DFT results

bare Ru(0001), surface Ru atom (bonded to 9 Ru, and to S of the adsorbate; 0.1 Å above the adsorbate-free surface's top heavy atom; one of 2 alike) beside intact adsorbed EtSH, coverage 0.99 per nm² | r2SCAN+rVV10 (remark: at best metastable, as a reacted form is lower) | smallest bonded Ru–Ru distance: 2.62 Å | largest bond length d(Ru–Ru): 2.76 Å | distance from surface Ru to the bonded S atom of the adsorbate: 2.31 Å